{"formula": "bixbyite diindium trioxide", "sg": "Ia3̄", "case": "osmium-for-indium substitution (Os(In)), charge +2, spin 3/2, on the In site with 6 O at a mean 2.18 Å, about S6 symmetry, nucleus: In with 6 O at 2.10 to 2.33 Å, 3.37 Å from the atom with the most spin, mean of 6 alike", "xc": "r2SCAN on HSE06 geometries", "remark": "the isotropic part lacks core polarization", "isotropic ¹¹⁵In hyperfine coupling a [MHz]": 70.2, "axial ¹¹⁵In hyperfine coupling b (A∥ = a + 2b) [MHz]": 2.87}